Compound & Space group & Case & Theory & Remark & Result \\
\hline
NaMoRe2O6 & P-1, #2 & spin polarisation off & r2SCAN & - & formation energy -1.79 eV/atom \\
Ta2VNi6Ga3 & Cmcm, #63 & - & r2SCAN & - & net magnetic moment 0.00 μB/atom \\
ZrTa2O6 & P4_2/mnm, #136 & - & HSE06 & - & volume 12.1 Å³/atom \\
CuInSnGeAs4 & Pc & - & r2SCAN & - & calculated band gap 0.00 eV \\
SrCa2In2N4 & P2_1/m, #11 & - & r2SCAN & - & volume 16.9 Å³/atom \\
zinc-blende MgSe & F-43m & - & r2SCAN+rVV10 & - & largest coupling of a shear thickness vibration 3.8 %; largest transverse coefficient e31,f of a clamped film 0.25 C/m²; largest harvesting figure e31,f²/ε 1.1 GPa \\
Hg3Cd2Te5 & P3_221, #154 & - & r2SCAN+rVV10 & - & formation energy -0.27 eV/atom \\
Al2SnSi2 & Pmma, #51 & - & r2SCAN & - & formation energy 0.08 eV/atom \\
Mn4Ni7Zn & P4/mmm & - & r2SCAN & - & formation energy -0.23 eV/atom \\
BeB2O4 & Cc, #9 & - & r2SCAN & - & formation energy -2.68 eV/atom \\
Co2BPSe6 & P2_1/m, #11 & - & r2SCAN+rVV10 & - & volume 19.1 Å³/atom \\
BiSi2O4 & C2, #5 & - & r2SCAN+rVV10 & the magnetic order is undecided & net magnetic moment 0.04 μB/atom \\
Co15Ni2Pd & P-62m & - & r2SCAN & - & largest atomic moment 1.96 μB; size of the spin polarisation at Fermi level 67 %; lead of parallel spins over the best other order 94 meV per magnetic atom \\
CoPd5Ge3 & Amm2 & double counting: fixed, bands: pbesol, kelvin: 600 & PBEsol+DMFT at 600 K with a fixed double counting & - & magnetic ions' share of the states at the poorer edge of the gap by DMFT, taken as 0 if there is no gap or a wide band sets it 0.00 % \\
V5Mn2Zn3 & P4/mmm, #123 & - & r2SCAN & - & largest atomic moment 2.23 μB; magnetisation 0.18 T; size of the spin polarisation at Fermi level 15 %; lead of parallel spins over the best other order -62 meV per magnetic atom \\
Zr2MoO7 & P2_1/c, #14 & - & r2SCAN+rVV10 & - & density 5.45 g/cm³; energy above competing phases 54 meV/atom; cohesive energy 6.86 eV/atom \\